Simulation summary

4H-SiC, B–Cl defect pair (B_C–Cl_C), 4H polytype, charge +1, spin 1/2, on the hexagonal site of C and the quasi-cubic site of C, about Cs symmetry, nucleus: Si with 3 C at 1.83 to 1.84 Å, 1 Cl at 2.49 Å and 3 Si at 2.61 to 2.62 Å, with the most spin; PBEsol on HSE06 geometries; site spin magnetisation (Voronoi-cell integration) 0.281 electrons
BAs (F-43m) at 3.12% Si occupancy of the B site (1.1×10²¹ Si atoms per cm³), periodically repeated neutral dopants, lattice constants fixed at the undoped r2SCAN values, no SOC; HSE06 on r2SCAN geometries (remark: this method missed its lab check); optical mass m_opt of the unperturbed host bands filled to the same electron concentration 0.368 m_0; rigid-band unscreened plasma energy of the pristine host at equal electron density 2.07 eV